First-principles data

formula & space group & system & method & result \\
\hline
AgCu3Au3 & I4mm & - & EAM (force field) & mean atomic volume 14.9 A^3/atom \\
ZrMnGe & I4/mmm & ε = +2.25% along [001], all other strain components zero & PBEsol & strain energy 6.130 meV atom⁻¹; uniaxial stress σ (positive in tension) 5.535 GPa \\
ScInGe & Cmcm & - & HSE06 & minimum optical phonon frequency ω_min at the Γ point (imaginary modes negative) 47.28 cm^-1 \\
Co2Cu2GaSb & P-6m2 & - & PBEsol & formation energy from the elements -0.01 eV per atom \\
PtNi7 & P-6m2 & +1.5% uniaxial deformation along [11-20] & SevenNet-0 (machine-learned potential) & mean atomic volume 11.5 A^3/atom \\
Co2CuAl & P4/mmm & with the lattice vectors of Ru2CuAl & PBEsol & longitudinal wave velocity of the polycrystalline aggregate 4.542 km/s; S-wave velocity of the polycrystalline material 2.481 km/s; Debye characteristic temperature from elastic data 352.5 K \\
Mg2Cu3Si-type Mn2Co3Ge & - & -1.5% (11-20) biaxial strain, out-of-plane dimension fixed & r²SCAN+rVV10 & density of states within about 0.4 eV of the Fermi energy 0.597 states/eV per atom; spin polarisation in the vicinity of the Fermi level -46.00 %; maximum atom-resolved spin moment 3.829 μ_B \\
Pt5Ni3 & Cmmm & - & MS-B86bl & net magnetic moment μ 0.50 μ_B/atom \\